Computed values

With rev-vdW-DF2, we obtain for the reaction Mo((CH3)3CN)2(N(CH3)2)2* → Mo((CH3)3CN)2(N(CH3)2)* + N(CH3)2* on Mo(321) precovered with 5.4 Al per nm² (1.67 nm² cell) a stretched Mo-N bond length in the TS geometry (bond breaking) of 2.92 Å, a magnitude of the TS imaginary frequency with the slab atoms held fixed of 78 1/cm, a q_ads(TS), net Bader charge of -2.07 e and a ΔE_ZPE‡ for the forward reaction of -0.04 eV.